the gas-phase reaction SiCl3OCH(CH2N(CH3)2)(CH3) → SiCl3OCH(CH2NCH3)(CH3) + CH3 was studied in a collision-limit estimate on r²SCAN-D4//PBE0-D3(BJ) with Lindemann falloff (remark: not checked against measurements), where its log k upper limit (base 10, k in s⁻¹) at 300 °C and 100 Pa N2 equals -6.1.